Simulation summary

- dimerized Si(100) (2×1) fully covered by OH/H pairs, one per dimer, with the OH groups in line along one side of the row, surface Si atom (bonded to H and 2 Si, and to C of the adsorbate; 1.4 Å below the adsorbate-free surface's top heavy atom) beside reacted acetylacetone (enol) (inserted into a surface Si-Si bond), coverage 0.85 per nm²: r2SCAN ΔSCF on r2SCAN+rVV10 geometries (remark: other products may be lower) Si 2p3/2 core ionization energy (relative to the vacuum level of the surface with no adsorbate, calibrated using one experimental peak) 104.02 eV, silicon 2p3/2 core-electron binding energy shift (ΔCEBE) from the same level in the substrate 0.45 eV, initial-state Si 2p3/2 chemical shift referenced to the substrate signal 0.03 eV, core-hole screening contribution to the Si 2p3/2 BE shift relative to the substrate signal 0.42 eV